Relaxed structures from a DFT study of NH2NH adsorbed on Mo(321) precovered with 1.8 acac per nm²

They can include metastable forms and reference structures, such as a clean host or a free molecule. Learned potentials proposed many of the starting structures, and made any amorphous part.

A slab (C15H24Mo99N2O6), relaxed in rev-vdW-DF2 with the first 45 atoms held:
146
Lattice="13.6343 0 0 -5.9991 12.2436 0 0 0 27.5" pbc="T T F"
Mo 0 0 6
Mo 2.363 1.36 6
Mo 4.727 2.721 6
Mo 7.09 4.081 6
Mo 9.453 5.442 6
Mo -1.818 6.802 6
Mo 0.545 8.162 6
Mo 2.909 9.523 6
Mo 5.272 10.883 6
Mo 9.271 0.291 6.841
Mo 11.635 1.652 6.841
Mo 0.364 3.012 6.841
Mo 2.727 4.373 6.841
Mo 5.09 5.733 6.841
Mo 7.453 7.093 6.841
Mo -3.818 8.454 6.841
Mo -1.454 9.814 6.841
Mo 0.909 11.175 6.841
Mo 4.908 0.583 7.683
Mo 7.272 1.943 7.683
Mo 9.635 3.304 7.683
Mo -1.636 4.664 7.683
Mo 0.727 6.025 7.683
Mo 3.09 7.385 7.683
Mo 5.454 8.745 7.683
Mo 7.817 10.106 7.683
Mo -3.454 11.466 7.683
Mo 0.545 0.875 8.525
Mo 2.909 2.235 8.525
Mo 5.272 3.595 8.525
Mo 7.635 4.956 8.525
Mo 9.998 6.316 8.525
Mo -1.272 7.677 8.525
Mo 1.091 9.037 8.525
Mo 3.454 10.397 8.525
Mo 5.817 11.758 8.525
Mo 9.817 1.166 9.366
Mo 12.18 2.526 9.366
Mo 0.909 3.887 9.366
Mo 3.272 5.247 9.366
Mo 5.636 6.608 9.366
Mo 7.999 7.968 9.366
Mo -3.272 9.328 9.366
Mo -0.909 10.689 9.366
Mo 1.454 12.049 9.366
Mo 3.091 0.107 10.22
Mo 5.45 1.482 10.22
Mo 7.816 2.841 10.22
Mo 10.175 4.203 10.226
Mo -1.089 5.548 10.223
Mo 1.266 6.919 10.21
Mo 3.629 8.275 10.22
Mo 6 9.634 10.22
Mo -5.264 10.99 10.219
Mo 1.124 1.771 11.039
Mo 3.462 3.12 11.029
Mo -3.07 7.218 11.049
Mo -0.708 8.566 11.028
Mo 4.022 11.295 11.032
Mo 12.38 0.417 11.066
Mo 5.829 4.506 11.082
Mo 8.201 5.869 11.08
Mo 1.656 9.945 11.07
Mo 8.014 0.705 11.878
Mo 10.355 2.067 11.915
Mo -0.911 3.405 11.857
Mo 1.46 4.771 11.915
Mo 3.801 6.125 11.878
Mo 6.152 7.506 11.87
Mo 8.537 8.85 11.897
Mo -2.72 10.211 11.912
Mo -0.356 11.591 11.92
Mo -0.548 6.393 12.745
Mo 3.663 0.981 12.755
Mo 6.011 2.352 12.788
Mo 8.381 3.704 12.781
Mo 10.76 5.084 12.771
Mo 1.849 7.789 12.791
Mo 4.212 9.126 12.769
Mo 6.556 10.487 12.763
Mo -4.714 11.871 12.783
Mo 12.878 1.28 13.439
Mo 6.347 5.391 13.463
Mo 8.655 6.746 13.462
Mo -0.176 9.382 13.537
Mo 2.198 10.796 13.451
Mo 4.554 12.127 13.528
Mo 1.615 2.678 13.575
Mo 3.984 3.97 13.552
Mo -2.562 8.143 13.58
Mo 6.252 0.117 14.274
Mo 8.464 1.566 14.269
Mo 10.965 2.871 14.267
Mo -0.384 4.22 14.331
Mo 1.942 5.765 14.28
Mo -2.247 11.165 14.28
Mo 4.383 6.911 14.351
Mo 6.687 8.382 14.39
Mo -4.548 9.778 14.368
C 2.865 3.346 15.604
C -1.212 8.762 15.615
C -0.23 9.858 15.738
N 10.583 0.258 15.823
N 9.997 1.601 15.81
C 1.388 3.464 15.816
C 3.867 4.419 15.761
C -2.679 8.845 15.827
O -0.707 11.189 15.788
O 0.848 4.783 15.896
O 3.375 5.741 15.853
O 7.643 9.481 15.906
O -3.199 10.16 15.936
H 3.246 2.382 15.963
H -0.797 7.805 15.95
O 5.394 7.948 15.975
H 11.536 0.269 16.217
H 4.001 11.852 16.369
H 5.451 3.158 16.515
H 5.829 4.895 16.55
H 1.328 8.602 16.528
H 1.751 10.333 16.471
C 5.026 4.154 16.698
H -2.84 6.885 16.709
C 0.935 9.618 16.671
H 1.217 1.552 16.787
H 9.795 1.909 16.772
H -0.252 2.56 16.908
C 0.85 2.578 16.921
C -3.218 7.902 16.887
H 9.318 7.858 16.872
H -5.495 11.825 16.933
C 7.253 9.91 17.09
C 5.253 8.414 17.198
H 3.182 7.927 17.399
C 6.122 9.38 17.716
H 0.612 9.739 17.723
C 8.059 11.014 17.68
H 4.684 4.211 17.751
H 1.184 2.952 17.908
H -2.89 8.232 17.891
H -4.541 10.692 17.875
C 4.109 7.875 17.988
H 4.263 6.807 18.211
H 7.605 11.399 18.601
H 5.901 9.75 18.717
H 3.983 8.424 18.929

A slab (C15H24Mo99N2O6), relaxed in rev-vdW-DF2 with the first 45 atoms held:
146
Lattice="13.6343 0 0 -5.9991 12.2436 0 0 0 27.5" pbc="T T F"
Mo 0 0 6
Mo 2.363 1.36 6
Mo 4.727 2.721 6
Mo 7.09 4.081 6
Mo 9.453 5.442 6
Mo -1.818 6.802 6
Mo 0.545 8.162 6
Mo 2.909 9.523 6
Mo 5.272 10.883 6
Mo 9.271 0.291 6.841
Mo 11.635 1.652 6.841
Mo 0.364 3.012 6.841
Mo 2.727 4.373 6.841
Mo 5.09 5.733 6.841
Mo 7.453 7.093 6.841
Mo -3.818 8.454 6.841
Mo -1.454 9.814 6.841
Mo 0.909 11.175 6.841
Mo 4.908 0.583 7.683
Mo 7.272 1.943 7.683
Mo 9.635 3.304 7.683
Mo -1.636 4.664 7.683
Mo 0.727 6.025 7.683
Mo 3.09 7.385 7.683
Mo 5.454 8.745 7.683
Mo 7.817 10.106 7.683
Mo -3.454 11.466 7.683
Mo 0.545 0.875 8.525
Mo 2.909 2.235 8.525
Mo 5.272 3.595 8.525
Mo 7.635 4.956 8.525
Mo 9.998 6.316 8.525
Mo -1.272 7.677 8.525
Mo 1.091 9.037 8.525
Mo 3.454 10.397 8.525
Mo 5.817 11.758 8.525
Mo 9.817 1.166 9.366
Mo 12.18 2.526 9.366
Mo 0.909 3.887 9.366
Mo 3.272 5.247 9.366
Mo 5.636 6.608 9.366
Mo 7.999 7.968 9.366
Mo -3.272 9.328 9.366
Mo -0.909 10.689 9.366
Mo 1.454 12.049 9.366
Mo 3.088 0.108 10.218
Mo 5.448 1.476 10.214
Mo 7.826 2.821 10.218
Mo 10.184 4.2 10.215
Mo -1.092 5.558 10.217
Mo 1.255 6.919 10.222
Mo 3.64 8.273 10.216
Mo 5.994 9.633 10.216
Mo -5.277 10.998 10.216
Mo 12.375 0.404 11.023
Mo 5.842 4.492 11.035
Mo 8.198 5.837 11.023
Mo 4.033 11.292 11.043
Mo 1.105 1.784 11.073
Mo 3.48 3.131 11.06
Mo -3.069 7.225 11.082
Mo -0.723 8.591 11.093
Mo 1.651 9.943 11.067
Mo 8.006 0.681 11.851
Mo 10.371 2.048 11.913
Mo -0.895 3.441 11.923
Mo 1.469 4.807 11.888
Mo 3.831 6.126 11.854
Mo 6.184 7.489 11.912
Mo 8.529 8.849 11.877
Mo -2.736 10.226 11.892
Mo -0.374 11.617 11.91
Mo 8.363 3.672 12.745
Mo 3.634 0.96 12.77
Mo 6.042 2.356 12.778
Mo 10.723 5.065 12.772
Mo 1.88 7.779 12.764
Mo 4.186 9.155 12.766
Mo 6.586 10.498 12.763
Mo -4.714 11.844 12.777
Mo -0.515 6.442 12.855
Mo 12.904 1.229 13.54
Mo 1.632 2.605 13.479
Mo 3.948 3.982 13.456
Mo 8.715 6.679 13.55
Mo -2.623 8.1 13.528
Mo -0.169 9.458 13.495
Mo 2.121 10.805 13.456
Mo 6.338 5.406 13.559
Mo 4.536 12.209 13.572
Mo 2.079 5.583 14.217
Mo 6.25 0.246 14.276
Mo 8.539 1.521 14.342
Mo 10.832 3.033 14.269
Mo -0.302 4.139 14.285
Mo 4.347 6.974 14.327
Mo 6.66 8.466 14.274
Mo -4.501 9.644 14.366
Mo -2.225 11.131 14.368
N -1.192 7.206 14.831
N -0.296 8.206 15.395
C 11.811 0.644 15.611
C 7.585 6.023 15.581
H -1.506 6.545 15.557
H 0.623 7.784 15.626
C 10.331 0.728 15.814
C -0.832 1.728 15.758
O -1.305 3.058 15.817
C 6.112 6.131 15.804
C 8.584 7.1 15.769
O 8.101 8.428 15.833
O 9.777 2.038 15.921
H 7.972 5.059 15.932
O 5.582 7.449 15.902
O -1.045 12.031 15.906
O -3.467 10.685 15.989
H 6.21 11.932 15.971
H -0.713 8.63 16.236
H 0.8 0.51 16.461
H 1.106 2.256 16.556
H 10.118 5.843 16.63
C 0.337 1.479 16.685
H 5.879 4.177 16.682
H -3.18 7.6 16.732
H 4.153 11.011 16.708
C 9.666 6.833 16.792
H 4.463 5.234 16.886
C 5.563 5.212 16.878
H 2.695 12.014 16.859
C 3.795 12.036 16.882
C 4.702 0.039 17.175
H 5.822 1.845 17.275
C -3.446 10.991 17.271
H 8.092 10.679 17.587
H 0.001 1.488 17.74
H 9.239 6.856 17.814
C -2.422 11.767 17.825
H 10.123 0.127 17.884
H 6.685 0.431 17.888
C 5.695 0.917 17.859
H 5.931 5.52 17.874
C -4.583 10.472 18.089
H -4.526 9.376 18.183
H 5.387 1.164 18.881
H -2.52 12.009 18.882
H -4.588 10.919 19.09

A slab (C15H24Mo99N2O6), relaxed in rev-vdW-DF2 with the first 45 atoms held:
146
Lattice="13.6343 0 0 -5.9991 12.2436 0 0 0 27.5" pbc="T T F"
Mo 0 0 6
Mo 2.363 1.36 6
Mo 4.727 2.721 6
Mo 7.09 4.081 6
Mo 9.453 5.442 6
Mo -1.818 6.802 6
Mo 0.545 8.162 6
Mo 2.909 9.523 6
Mo 5.272 10.883 6
Mo 9.271 0.291 6.841
Mo 11.635 1.652 6.841
Mo 0.364 3.012 6.841
Mo 2.727 4.373 6.841
Mo 5.09 5.733 6.841
Mo 7.453 7.093 6.841
Mo -3.818 8.454 6.841
Mo -1.454 9.814 6.841
Mo 0.909 11.175 6.841
Mo 4.908 0.583 7.683
Mo 7.272 1.943 7.683
Mo 9.635 3.304 7.683
Mo -1.636 4.664 7.683
Mo 0.727 6.025 7.683
Mo 3.09 7.385 7.683
Mo 5.454 8.745 7.683
Mo 7.817 10.106 7.683
Mo -3.454 11.466 7.683
Mo 0.545 0.875 8.525
Mo 2.909 2.235 8.525
Mo 5.272 3.595 8.525
Mo 7.635 4.956 8.525
Mo 9.998 6.316 8.525
Mo -1.272 7.677 8.525
Mo 1.091 9.037 8.525
Mo 3.454 10.397 8.525
Mo 5.817 11.758 8.525
Mo 9.817 1.166 9.366
Mo 12.18 2.526 9.366
Mo 0.909 3.887 9.366
Mo 3.272 5.247 9.366
Mo 5.636 6.608 9.366
Mo 7.999 7.968 9.366
Mo -3.272 9.328 9.366
Mo -0.909 10.689 9.366
Mo 1.454 12.049 9.366
Mo 3.088 0.121 10.218
Mo 5.455 1.482 10.23
Mo 7.81 2.841 10.224
Mo 10.182 4.185 10.224
Mo -1.096 5.558 10.208
Mo 1.268 6.914 10.217
Mo 3.638 8.274 10.219
Mo 6.006 9.63 10.219
Mo -5.27 10.99 10.217
Mo 12.396 0.411 11.037
Mo 1.1 1.759 11.028
Mo 8.201 5.858 11.047
Mo -3.073 7.203 11.026
Mo 1.667 9.935 11.045
Mo 3.466 3.146 11.082
Mo 5.839 4.507 11.079
Mo -0.706 8.584 11.067
Mo 4.018 11.296 11.07
Mo 7.997 0.714 11.922
Mo 10.355 2.04 11.853
Mo -0.9 3.41 11.914
Mo 1.441 4.767 11.877
Mo 3.793 6.149 11.87
Mo 6.177 7.489 11.896
Mo 8.549 8.851 11.911
Mo -2.721 10.23 11.915
Mo -0.34 11.583 11.89
Mo 10.719 5.033 12.741
Mo 3.643 1.015 12.784
Mo 6.02 2.336 12.79
Mo 8.388 3.739 12.767
Mo -0.513 6.426 12.786
Mo 1.853 7.773 12.768
Mo 4.192 9.132 12.771
Mo 6.559 10.51 12.78
Mo -4.699 11.867 12.75
Mo -0.17 9.398 13.444
Mo 4.524 12.156 13.442
Mo 3.986 4.039 13.461
Mo 6.296 5.388 13.465
Mo -2.545 8.019 13.531
Mo 12.89 1.315 13.573
Mo 1.624 2.61 13.555
Mo 8.708 6.785 13.585
Mo 2.195 10.787 13.561
Mo 6.086 0.079 14.261
Mo 8.653 1.569 14.278
Mo 10.879 2.856 14.329
Mo -0.418 4.414 14.272
Mo -4.612 9.805 14.278
Mo -2.119 10.998 14.265
Mo 2.023 5.553 14.351
Mo 4.326 7.027 14.39
Mo 6.724 8.415 14.369
C 0.499 1.991 15.593
C -3.571 7.403 15.613
N 1.554 11.489 15.59
C -2.588 8.501 15.731
C -0.979 2.116 15.811
C 1.504 3.062 15.759
C 8.596 7.486 15.829
O -3.068 9.831 15.783
O -1.516 3.438 15.882
O 1.012 4.383 15.851
H -3.154 6.447 15.949
O 5.286 8.115 15.911
O 8.075 8.801 15.936
H 0.874 1.028 15.957
O 3.031 6.593 15.975
N 8.36 0.319 16.18
H 1.309 10.797 16.31
H 3.081 1.796 16.519
H -1.029 7.246 16.517
H -0.602 8.975 16.455
H 3.266 12.195 16.505
H 3.462 3.532 16.56
C 2.657 2.793 16.702
H 8.44 5.528 16.715
C -1.42 8.263 16.66
H 12.449 0.215 16.806
C 12.136 1.258 16.947
H 6.963 6.501 16.882
C 8.061 6.545 16.893
H 5.73 10.478 16.92
H 7.865 0.738 16.981
H 11.036 1.297 16.988
C 4.893 8.547 17.091
C 2.897 7.051 17.201
H 0.817 6.61 17.416
C 3.769 8.012 17.721
H -1.738 8.387 17.713
C 5.686 9.667 17.67
H 2.31 2.847 17.753
H 6.731 9.368 17.845
H 12.529 1.623 17.914
H 8.393 6.875 17.896
C 1.751 6.513 17.99
H 1.88 5.434 18.171
H 5.239 10.041 18.599
H 3.547 8.382 18.722
H 1.651 7.033 18.95
